DFT results

When the (001) facet of Cs6Cu3FeTa2Se4S8 (space group Fddd) is calculated with DFT (r2SCAN), the electron work function is 4.0 eV.

We ran r2SCAN+rVV10 on Ag4Ti3S8 (space group P3m1) and found that its density ρ is 4.62 g cm⁻³, its energy above the convex hull of competing phases is 110 meV atom⁻¹ and its cohesive energy is 4.31 eV per atom.